compound; space group; case; method; remark; result
2H-MoSe2; No. 194; Rh replacing Mo; r2SCAN+rVV10; the spin is unsure; "unpaired electrons (charge 0) 1; unpaired electrons (charge -1) 0.0; local moment on the Rh atom (charge 0, in its PAW sphere) 0.15 μB"
amorphous indium-zinc oxide (5:1 In:Zn); -; O atom (bonded to 4 In at 2.07 to 2.33 Å), no defects, quench #7; LAK on r2SCAN geometries; "such values missed their lab check; a learned potential made the glass"; quadrupole coupling C_Q of ¹⁷O -3.30 MHz
a-In–Ga–Zn–O with cation ratio In:Ga:Zn = 3:1:2; -; "In atom (neighbours O at 2.05, 2.16, 2.23 and 2.23 Å; H at 1.87 Å; nearest metal Zn at 3.13 Å; 1.87 Å from the defect) at an O vacancy with one H 3.6 Å away (charge -1; as H on metal; the missing O was bonded to 3 In and 1 Ga; the metals nearest to the vacant site are Zn at 1.5 Å, Ga at 1.6 Å, In at 2.5 Å, Zn at 2.8 Å and Zn at 3.5 Å)"; DFT (r2SCAN); "such values missed their lab check, which had only other elements; a learned potential made the glass; it may ionize in a larger cell; metals trap two of the electrons, and in HSE06 such forms are almost never as stable as charge +1; the sign means little, as η is near 1"; "quadrupole coupling C_Q of ¹¹⁵In -132 MHz; field-gradient asymmetry η 0.93"
single N atom inserted into amorphous Ta50N32O18; -; single cell, bottleneck of the minimum-barrier percolating pathway, d(Ta) = 1.98, 2.03, 2.08, 2.13 Å, no zero-point correction; DFT (r2SCAN); "not checked against measurements; a most stable site has a host atom moved to another place, and a lower one may have been missed; an unconverged hop may be higher; exchange with the host's own atoms wasn't searched, and may be easier; for H in metallic glasses such barriers are mostly above the measured ones; a learned potential made the glass"; activation energy of diffusion 2.37 eV
gas-phase oxidative addition Ru(Me-amd)2(CO) + CH4 → RuH(Me-amd)2(CH3)(CO); -; Me-amd: N,N'-dimethylacetamidinate; ωB97X-D3(BJ); "a species has a lower, rearranged form; the path may end in a higher isomer of the product"; "reaction entropy at 298 K and 1 bar -144.7 J/(mol K); zero-point contribution to the reaction enthalpy 5.4 kJ/mol"
Fe5 cluster on defective freestanding 1L-MoS2, with 1 of every 16 top-face S atoms missing; -; most stable structure located, not reacted with the substrate; DFT-PBEsol; the same calculation in r2SCAN+rVV10 missed its lab check; "energy per atom relative to the bulk metal 1.46 eV; binding energy per atom against free atoms (positive if bound) 4.20 eV"
3C-SiC; F-43m; Cu on Si's site, net spin 2 μB at charge +1 and 3 μB at charge 0; HSE06 + one-dimensional multiphonon theory; "the spin is unsure; such values missed their lab check badly, and real capture can be far faster"; "direct multiphonon capture cross-section at 300 K (hole capture at charge 0) 5.6e-15 cm²; direct multiphonon capture cross-section at 150 K (hole capture at charge 0) 8.2e-15 cm²; direct multiphonon capture cross-section at 450 K (hole capture at charge 0) 4.3e-15 cm²; direct multiphonon capture coefficient at 300 K (hole capture at charge 0) 5e-08 cm³/s; activation energy of the capture cross-section near 300 K (hole capture at charge 0) -0.02 eV"
N on O's site with added F near the interface of amorphous SiO2 on amorphous InGaZnO4 (model 2); -; 1.5 Å into the amorphous InGaZnO4 from interface 1; DFT (r2SCAN); "one site in one model; includes a wider rearrangement of the stack; an unsure charge correction; its depth differs with its charge; not checked against measurements"; "passivation reaction energy (negative if exothermic) exchanging atoms with F2 molecules (Fermi level at mid-gap of amorphous InGaZnO4) -3.11 eV; passivation reaction energy (negative if exothermic) from HF, releasing 1/2 H2 (Fermi level at mid-gap of amorphous InGaZnO4) -0.29 eV"